Simulation summary

- C8H8I4 [P21/c]: HSE06+D3(BJ) theoretical electronic band gap 3.46 eV
- Ta<sub>4</sub>TiCrFe<sub>2</sub> [P4/mmm], using the Ta<sub>4</sub>TiNbFe<sub>2</sub> cell parameters: rMS-RPBEl theoretical electronic band gap 0.00 eV
- Ti<sub>2</sub>Sn<sub>2</sub>SSe<sub>7</sub> [P3m1]: SOGGA theoretical electronic band gap 0.00 eV
- PuGa<sub>2</sub> [P6/mmm]: PBEsol+SOC theoretical electronic band gap 0.00 eV
- Ga<sub>2</sub>Al<sub>2</sub>BP<sub>5</sub> [R3m], using the Ga<sub>2</sub>Al<sub>2</sub>BAs<sub>5</sub> cell parameters: HLE17 theoretical electronic band gap 0.94 eV
- C<sub>18</sub>H<sub>15</sub>NO<sub>2</sub> [P2<sub>1</sub>], P = 1.5 GPa: TASK theoretical electronic band gap 3.72 eV
- Ni<sub>8</sub>B<sub>3</sub>C [P422], +2.4% (110) biaxial strain: HISS theoretical electronic band gap 0.00 eV
- Ge<sub>6</sub>SiC [P3m1]: HSE06 hybrid DFT theoretical electronic band gap 0.00 eV
- Ag4Sn [C2/m], +2.4% biaxial strain in the (100) plane: GAM theoretical electronic band gap 0.00 eV
- SrMg<sub>4</sub>O<sub>5</sub> [C2/m], +3% (001) biaxial strain: HSE06 hybrid DFT theoretical electronic band gap 5.00 eV
- V6Cr5Tl [Immm]: HISS theoretical electronic band gap 0.00 eV
- MgPt2Ni [P4/mmm], spins ferromagnetic: PBEsol+SOC theoretical electronic band gap 0.00 eV
- In6NSb5 [Pmmm]: HSE06 hybrid DFT theoretical electronic band gap 0.00 eV
- anti-ThCr2Si2-type Gd<sub>2</sub>BiO<sub>2</sub>, [001]–[100] shear strain: +1.5%: r2SCAN meta-GGA theoretical electronic band gap 0.00 eV
- Ru<sub>2</sub>CoPt<sub>4</sub>Al [P4/mmm]: HISS (remark: not the ground state) theoretical electronic band gap 0.00 eV
- In3Al3As5Sb [P3m1], on the lattice of In3Al3P5Sb: DFT (PBEsol) theoretical electronic band gap 0.00 eV
- AuCu5P [P4/mmm]: DFT (PBEsol) theoretical electronic band gap 0.00 eV
- Ti<sub>2</sub>NiAl<sub>3</sub> [Cmmm]: DFT (PBEsol) theoretical electronic band gap 0.00 eV
- TaW3S8 [P-6m2], on the lattice of TaW3Se8: DFT-LDA theoretical electronic band gap 0.00 eV
- ordered Hf<sub>0.5</sub>Zr<sub>0.5</sub>O<sub>2</sub> [Cmmm]: SCAN0 theoretical electronic band gap 6.42 eV
- Li<sub>2</sub>SiO<sub>3</sub> (lithium metasilicate) [Cmc2<sub>1</sub>]: HSE06@PBE theoretical electronic band gap 7.06 eV
- CdGeI<sub>4</sub> [C2/m], P = 6 GPa: DFT-LDA theoretical electronic band gap 1.40 eV
- Ga<sub>2</sub>SSe<sub>2</sub> [C2/m]: HSE06 hybrid DFT theoretical electronic band gap 0.98 eV
- Cd3Zn5Te8 [R3m]: HSE06 hybrid DFT theoretical electronic band gap 1.67 eV
- Tl2SnH5F [I4mm]: DFT-LDA theoretical electronic band gap 1.02 eV
- bixbyite yttrium oxide: revTPSS theoretical electronic band gap 4.15 eV; vs measured: band gap = 5.6 eV (approximate value)
- SnSeTe [P1]: HSE06+D3(BJ) theoretical electronic band gap 0.60 eV
- Ru<sub>13</sub>Sn<sub>3</sub> [Pm-3m]: DFT-LDA theoretical electronic band gap 0.00 eV
- LaPtGaSi [Cmcm]: mBEEF theoretical electronic band gap 0.00 eV
- NbVPt6 [P4/mmm]: r2SCAN meta-GGA theoretical electronic band gap 0.00 eV
- Sc<sub>5</sub>AgS<sub>8</sub> [F-43m]: HSE06 hybrid DFT theoretical electronic band gap 2.45 eV
- YNiMn [Pmma]: HSE06 hybrid DFT theoretical electronic band gap 0.00 eV